Calculated properties

HSE06 run on V2Cs4O7 [C2/m] finished: calculated least direct gap = 5.17 eV, calculated band gap with spin-orbit coupling = 5.15 eV
HSE06 run on ZrCa2O4 [Pbca] finished: calculated least direct gap = 5.66 eV, calculated band gap with spin-orbit coupling = 5.55 eV
HSE06 run on Cu2ZnSnTe3Se [Cm] finished: calculated least direct gap = 0.57 eV, density = 5.83 g/cm³, energy above competing phases = 22 meV/atom
HSE06 run on InNaK2Sb2 [Cmce] finished: calculated least direct gap = 1.27 eV, calculated band gap with spin-orbit coupling = 1.09 eV
HSE06 run on ScZnKTe3 [Cmcm] finished: calculated least direct gap = 1.72 eV
HSE06 run on Rb2BaO2 [Pbcn] finished: calculated least direct gap = 2.62 eV
HSE06 run on InZnAsSe [Pmn2_1] finished: calculated least direct gap = 1.09 eV
HSE06 run on TmBO3 [Ama2] (remark: 4f levels left out) finished: calculated least direct gap = 7.17 eV, calculated band gap with spin-orbit coupling = 6.40 eV